DFT results

r²SCAN+rVV10 gives orthorhombic Ti$_{4}$CBi$_{2}$ (space group Pmma, orthorhombic) a formation energy from the elements of -0.31 eV/atom.